Calculated properties

Zr substituting for one Rh atom at a depth of 5.2 Å in Rh(110) | BEEF-vdW on rescaled rev-vdW-DF2 geometries (remark: the same calculation in rev-vdW-DF2 missed its lab check on pure metals) | E_f(Zr_Rh) with respect to solid Zr and Rh -2.29 eV
surface-hydroxylated m-HfO₂(1̄11) (2.3 OH_t and 2.3 OH_br per nm²), O atom (in MoO2; bonded to Mo, and to Hf of the surface) of the adsorbed product of the step O-H* + O-MoO2Cl* → (O)2MoO2* + HCl (earlier: MoO2Cl2 binds at O-H and loses Cl as HCl), adsorbed at a surface density of 0.76 × 10¹⁴ per cm² | r2SCAN ΔSCF on r2SCAN+rVV10 geometries (remark: its lab check passed, but had no case like this; the product may have lower forms) | O 1s core ionization energy (relative to the vacuum level of the surface with no adsorbate, calibrated using one experimental peak) 535.27 eV | O 1s binding energy shift relative to the substrate peak 0.07 eV | initial-state contribution to the O 1s core-level shift relative to the substrate peak 0.11 eV | core-hole screening contribution to the O 1s BE shift relative to the substrate signal -0.04 eV
clean GaAs(001)-c(4×4)β, strained by +3.0% in its plane, neutral Sb atom on As's site, A = 1.35 nm² per surface cell | HSE06-D3(BJ)//r2SCAN+rVV10 (remark: r2SCAN+rVV10 missed its lab check) | segregation energy from the eighth atomic layer to the top atomic layer (negative if favourable) -0.67 eV | segregation energy from the eighth atomic layer to the second atomic layer (a fourfold site next to two anions) (negative if favourable) -0.30 eV | segregation energy from the eighth atomic layer to the second atomic layer (a threefold site next to one anion) (negative if favourable) -0.39 eV | 8th-to-4th-layer segregation energy (negative if favourable) -0.19 eV | segregation energy E(L6) − E(L8) 0.04 eV
clean Ir(111), ordered monolayer of the thiol C6H6S (R-SH → RS* + ½ H2, R = phenyl), grafting density 3.93 molecules/nm², 2 per simulation cell | optB88-vdW on rev-vdW-DF2 geometries (remark: this kind of calculation missed its lab check; such changes were mostly too negative; noisy by about 0.05 eV) | work function shift ΔΦ on coating -1.84 eV
hexagonal molybdenum phosphide in P6̄m2, dissolved Cd, element-rich limits at μi = μi(pure element) or where a vacancy formation energy reaches zero, other compounds neglected | RPBE on r2SCAN geometries (remark: the same calculation in r2SCAN missed its lab check) | Q (V_P mechanism, equilibrium, Mo-rich, from the most stable site) 3.19 eV | Q (V_P mechanism, equilibrium, P-rich, from the most stable site) 5.89 eV
rhodium interstitial in amorphous MgAl₂O₄, +1 charge state, average over supercells | HSE06 on r2SCAN geometries (remark: not checked against measurements; a learned potential made the glass; a lower path may be missing) | ΔE‡ for 10 Å migration from the lowest-energy site 2.16 eV
wurtzite-type ZnO(0001) capacitor with O-terminated IrO₂(101) electrodes at zero bias, 8 cation planes thick, rutile IrO2 strained to fit the film, abrupt single-domain model | r2SCAN+rVV10 (remark: not checked against measurements; sensitive to spin; a band edge is near the Fermi level in r2SCAN+rVV10, so carriers may spill into the film) | out-of-plane electric field E_film (negative if opposed to the polarization P) -4.2 MV/cm
α-cristobalite SiO₂ (101) with silanol number αOH = 4.9 nm⁻² (single silanols), surface O atom (bonded to Si, and to Hf of the adsorbate; 0.3 Å below the adsorbate-free surface's top heavy atom) beside the adsorbed product of the step O-Hf(NEt2)3* + H2S → O-Hf(NEt2)2(SH)* + HNEt2 (earlier: Hf(NEt2)4 binds at O-H and loses NEt2 as HNEt2), adsorbed at a surface density of 0.61 × 10¹⁴ per cm² | PBEsol ΔSCF on r2SCAN+rVV10 geometries (remark: its lab check passed, but had no case like this; the product may have lower forms) | O 1s core ionization energy (relative to the vacuum level of the surface with no adsorbate, calibrated using one experimental peak) 536.40 eV | O 1s binding energy shift relative to the substrate peak -1.54 eV
w-aluminum nitride, zirconium replacing aluminum neighboring oxygen replacing nitrogen, charge 0, spin 1, about Cs symmetry, nucleus: Al with 4 N at 1.85 to 1.90 Å, 3.33 Å from the atom with the most spin | DFT-HSE06 (remark: the ground state is unsure; the isotropic part lacks core polarization) | smallest-magnitude principal value of the ²⁷Al hyperfine tensor 4.35 MHz | intermediate-magnitude principal value of the ²⁷Al hyperfine tensor 4.85 MHz | aluminum-27 A-tensor principal value with the largest magnitude 5.65 MHz
ferroelectric LiNbO3 in R3c, Pb on Li's site | DFT-HSE06 (remark: this charge state isn't settled) | nearest-neighbor Pb-O distance (charge state +3) 2.09 Å | displacement of Pb from the lattice site in charge state +3 0.09 Å | nearest-neighbor Pb-O distance (charge state +1) 2.31 Å | displacement of Pb from the lattice site in charge state +1 0.43 Å
gaseous WF5(NEt2), name: (diethylamido)pentafluorotungsten | binary-encounter-Bethe (BEB) theory on G0W0 levels//ωB97X-D3(BJ) (remark: not checked against measurements) | total cross section for ionization by electron impact at 12 eV 0.156 Å² | total cross section for ionization by electron impact at 15 eV 0.949 Å² | total cross section for ionization by electron impact at 20 eV 5.06 Å² | total cross section for ionization by electron impact at 30 eV 12.4 Å² | total cross section for ionization by electron impact at 50 eV 19.6 Å² | total cross section for ionization by electron impact at 70 eV 22.1 Å²
Si₀.₅Ge₀.₅(100)-(2×1):Cl (one Cl per dimer atom), etch step (*Si)GeCl3 + Cl2(g) → *SiCl + GeCl4(g) (Cl2 breaking the last Ge-Si back bond; once the site has reacted with 2 Cl2), at the Ge that starts bonded to Cl at 2.18, Cl at 2.18, Cl at 2.19, Cl at 2.77 and Si at 2.53 Å, whose 2.53 Å bond breaks, 1.22 nm² cell | r2SCAN+rVV10 (remark: includes the strain of a crowded layer; may include the relief of strain in an etched pit; one random arrangement of the alloy) | zero-point contribution to ΔE_rxn from separated reactants to separated products 0.03 eV
In-Ga-Zn oxide (amorphous, 3:1:1 metal atomic ratio), O atom (bonded to 3 In; 3.34 Å from the defect) at an O vacancy (charge +2; the missing O was bonded to 2 In and 1 Ga; nearest metals Ga at 2.1 Å, In at 2.2 Å, In at 2.3 Å, In at 3.1 Å and Zn at 3.4 Å) | DFT-r2SCAN (remark: such values missed their lab check; a learned potential made the glass; the sign means little, as η is near 1) | C_Q (e²qQ/h) of ¹⁷O 3.77 MHz | electric field gradient asymmetry parameter 0.93
anatase TiO₂(001) hydroxylated to 4.7 terminal OH groups/nm², Si atom (bonded to 3 O and C, and to O of the surface) of intact adsorbed Si(nPr)(OMe)3, adsorbed at a surface density of 0.78 × 10¹⁴ per cm² | PBEsol ΔSCF on r2SCAN+rVV10 geometries (remark: its lab check passed, but had no case like this; the real surface's full reconstruction is left out) | Si 2p3/2 core ionization energy (relative to the vacuum level of the surface with no adsorbate, calibrated using one experimental peak) 107.19 eV
In-Ga-Zn oxide (amorphous, 3:2:1 metal atomic ratio), O atom (bonded to 3 In and 1 Ga; 3.64 Å from the defect) at an O vacancy (charge +2; the missing O was bonded to 3 In and 1 Ga; nearest metals In at 2.3 Å, In at 2.4 Å, Ga at 2.4 Å, In at 2.5 Å and Ga at 3.7 Å) | HSE06 on r2SCAN geometries (remark: such values missed their lab check; a learned potential made the glass) | C_Q (e²qQ/h) of ¹⁷O 4.37 MHz
reaction of H₃O⁺(aq) with the low-k SiOCH model cluster Si(OH)₃-CH₃ that hydrolyzes the Si–C bond, dissociative reaction path, 1 M etchant, 4 added explicit waters | PBE0-D3(BJ)/SMD//B3LYP-D4 (remark: this method missed its lab check; in ωB97M-V/SMD it lies below a neighboring minimum, so is no barrier from that side; probably too high, as the hydronium must stay beside the bond) | Gibbs free energy change from the isolated reactants to the second transition state (hydrogen transfer) at 25 °C 119.9 kJ/mol
amorphous Ga-Zn oxide (Ga:Zn = 2:1), O atom (bonded to 3 Ga; 3.27 Å from the defect) at an O vacancy holding two H (charge +2; as one H on metal and a hydroxyl; the missing O was bonded to 2 Ga and 2 Zn; nearest metals Ga at 1.9 Å, Zn at 1.9 Å, Ga at 2.4 Å, Zn at 2.5 Å and Zn at 3.3 Å) | HSE06 on r2SCAN geometries (remark: such values missed their lab check; a learned potential made the glass) | C_Q (e²qQ/h) of ¹⁷O 5.18 MHz
unsupported (110) slab of rutile SnO₂ (space group P42/mnm) containing 6 cation layers, Zn-doped on Sn sites in a 2×1 cell, 1 Zn and 1 O vacancy per 43 Å² cell, bare, dopants in the outermost cation layer | r2SCAN on r2SCAN+rVV10 geometries (remark: the same calculation in r2SCAN+rVV10 missed its lab check) | segregation energy relative to the film centre, negative if favourable -1.888 eV per Zn
wurtzite AlN(0001) capacitor with short-circuited Pt(111) electrodes, 8 cation planes thick, fcc Pt strained to fit the film, abrupt single-domain model, with 1 N added for each outermost cation at its top interface, polarized away from the top interface | TASK on r2SCAN+rVV10 geometries (remark: not checked against measurements; an electrode reconstructed) | out-of-plane electric field E_film (negative if opposed to the polarization P) -3.1 MV/cm
amorphous-phase Al₃O₃N, one Kr atom, at one cell's bottleneck, in a ring of 6 Al, 3 N and 3 O atoms, centred 1.59 Å from the nearest atom of the undisturbed glass, closest contact Kr to Al 2.43 Å, at the transition state | r2SCAN+rVV10 (remark: a learned potential made the glass; bonds of the glass change; one of the path's saddles is unconfirmed, so the barrier may be too low; a lower path may be missing) | Bader topological charge of Kr -0.08 e | maximum host-atom displacement 1.22 Å | energy cost of deforming the glass 4.35 eV | residual strain energy after gas removal 0.34 eV
amorphous In-Ga-Zn oxide (In:Ga:Zn = 1:2:1), O atom (bonded to 1 In and 2 Ga at 1.83 to 2.17 Å) (the higher in coupling of 2 such), defect-free, quenched sample 5 | LAK on r2SCAN geometries (remark: such values missed their lab check; a learned potential made the glass) | C_Q (e²qQ/h) of ¹⁷O 5.17 MHz
α-Al2O3 in R-3c, La on Al's site next to a vacancy of O, net spin 0 μB at charge 0 and 1 μB at charge -1 | HISS (remark: such values missed their lab check) | E_rel (q = 0, from the q = -1 geometry) 1.35 eV | Huang–Rhys factor for lattice relaxation after the charge-state change -1 → 0, evaluated in charge state 0 29 | effective phonon energy at charge 0, 0/-1 configuration coordinate 38 meV | E_rel (q = -1, from the q = 0 geometry) 1.39 eV | Huang–Rhys factor for lattice relaxation after the charge-state change 0 → -1, evaluated in charge state -1 29 | effective phonon energy at charge -1, 0/-1 configuration coordinate 39 meV
clean Au(111), Cl atom (in ClH2Si; bonded to Si) of the adsorbed product of the step SiH2Cl2 → SiH2Cl* + Cl*, adsorbed at a surface density of 0.86 × 10¹⁴ per cm² | PBEsol ΔSCF on r2SCAN+rVV10 geometries (remark: its lab check passed, but had no case like this; the real surface's full reconstruction is left out; the product may have lower forms) | BE(Cl 2p3/2) relative to the Fermi edge with single-line experimental calibration 198.69 eV
amorphous oxide of In and Zn in the atomic ratio 1:3, O atom (bonded to 2 In and 2 Zn; 3.19 Å from the defect) at an O vacancy (charge 0; the missing O was bonded to 1 In and 3 Zn; nearest metals Zn at 1.6 Å, Zn at 1.8 Å, Zn at 1.8 Å, In at 2.6 Å and Zn at 3.1 Å) | DFT-r2SCAN (remark: not checked against measurements; a learned potential made the glass; with the core hole its sign may differ) | initial-state O 1s core-level binding energy shift relative to the O average in the defect-free film -0.04 eV | initial-state O 1s core-level shift (CLS) from the same atom's binding energy in the pristine structure 0.01 eV